With r2SCAN+rVV10, we obtain for Si(110)-H surface with 4.8 nm⁻² of additional adsorbed H on top of one H per top Si atom (1.25 nm^2 surface supercell) (remark: a rebuilt layer, which a real surface needn't reach; from a provisional projection) an ICOHP(H-Si), mean for added H bonded to 1 Si of -6.08 eV and a mean ICOBI per H–Si bond, added H with 1 Si neighbors of 0.95.